First-principles data

We ran r2SCAN+rVV10 on a surface Al atom (bonded to 5 O, and to F of the adsorbate; 5.5 Å below the adsorbate-free surface's top heavy atom) beside reacted HF (split into F (on Al) and H (on O)) on amorphous Al2O3 surface at a coverage of 7.2 F atoms per nm² (coverage 0.90 per nm²) (remark: one small patch, and a learned potential made the glass; the surface is metastable, as it has a lower form; other products may be lower) and found that its d_min(Al–O) is 1.81 Å, its largest bond length d(Al–O) is 1.98 Å and its surface–adsorbate Al–F bond length is 1.86 Å.